Simulation summary

Crystal, Symmetry, Theory, Remark, "S (undoped, third-best conducting axis, 300 K) [μV K⁻¹]", "S (undoped, third-best conducting axis, 600 K) [μV K⁻¹]", "S (undoped, third-best conducting axis, 900 K) [μV K⁻¹]"
Cu2HgSiTe2S2, C2, r2SCAN+SOC, "The undoped crystal's own electrons and holes change the coefficient by 10 μV/K or more up to 10¹⁸ per cm³ at 600 K and up to 10¹⁹ at 900 K, and the second set's often at heavier doping and lower temperature too. Those values, of which some even have their sign reversed, hang on the gap, and on giving electrons and holes the same relaxation time. r2SCAN usually makes a gap too narrow. HSE06 gives these bands a gap of 0.96 eV", -584, -316, -160